r2SCAN gives Bi₃O₄I in No. 123 a high-frequency dielectric constant of 6.65. PBE+U+D3 gives NiVCl₆ in No. 146 a high-frequency dielectric constant of 4.59, a frequency of the softest optical mode at the Brillouin-zone center of 84 cm^-1 and a maximum zone-center phonon frequency with LO-TO splitting of 380 cm^-1. r2SCAN predicts that AgInSn₂S₆ in No. 12 has a high-frequency dielectric constant of 7.26, a frequency of the softest optical mode at the Brillouin-zone center of 45 cm^-1 and a maximum zone-center phonon frequency with LO-TO splitting of 332 cm^-1. r2SCAN gives wolframite InTaO₄ a high-frequency dielectric constant of 4.50, a frequency of the softest optical mode at the Brillouin-zone center of 108 cm^-1 and a maximum zone-center phonon frequency with LO-TO splitting of 821 cm^-1. r2SCAN predicts that RbNa₂As in No. 225 has a high-frequency dielectric constant of 6.67, a frequency of the softest optical mode at the Brillouin-zone center of 86 cm^-1 and a maximum zone-center phonon frequency with LO-TO splitting of 171 cm^-1. r2SCAN predicts that CsAg₃TiS₄ in No. 215 has a high-frequency dielectric constant of 4.73. When KN3 (I4/mcm) is measured, the electronic permittivity is 2.3. r2SCAN gives KN₃ in No. 166 a high-frequency dielectric constant of 2.14, a frequency of the softest optical mode at the Brillouin-zone center of 123 cm^-1 and a maximum zone-center phonon frequency with LO-TO splitting of 2228 cm^-1. r2SCAN predicts that NaAgPb2F6 in R3 has a high-frequency dielectric constant of 3.22. r2SCAN gives LuHfTaO₆ in No. 7 a high-frequency dielectric constant of 4.50, a frequency of the softest optical mode at the Brillouin-zone center of 79 cm^-1 and a maximum zone-center phonon frequency with LO-TO splitting of 858 cm^-1. PBE+U predicts that ZrVF₆ in No. 225 has a high-frequency dielectric constant of 2.41, a frequency of the softest optical mode at the Brillouin-zone center of 33 cm^-1 and a maximum zone-center phonon frequency with LO-TO splitting of 613 cm^-1. r2SCAN predicts that Rb₂Sr(O₂)₂ in No. 122 has a high-frequency dielectric constant of 2.66, a frequency of the softest optical mode at the Brillouin-zone center of 62 cm^-1 and a maximum zone-center phonon frequency with LO-TO splitting of 829 cm^-1. r2SCAN predicts that LiGaSi₂O₆ in No. 9 has a high-frequency dielectric constant of 1.98, a frequency of the softest optical mode at the Brillouin-zone center of 31 cm^-1 and a maximum zone-center phonon frequency with LO-TO splitting of 1182 cm^-1. r2SCAN gives BeGeF₄ in No. 11 a high-frequency dielectric constant of 2.42. PBEsol predicts that Ag₅(HF₂)₂F₈ in No. 12 has a high-frequency dielectric constant of 6.31, a frequency of the softest optical mode at the Brillouin-zone center of 28 cm^-1 and a maximum zone-center phonon frequency with LO-TO splitting of 2203 cm^-1. HSE06 predicts that MgAl₂O(BO₃)₂ in No. 167 has a high-frequency dielectric constant of 2.37, a frequency of the softest optical mode at the Brillouin-zone center of 50 cm^-1 and a maximum zone-center phonon frequency with LO-TO splitting of 1437 cm^-1. r2SCAN predicts that Hg₂As₃Cl in No. 15 has a high-frequency dielectric constant of 10.90.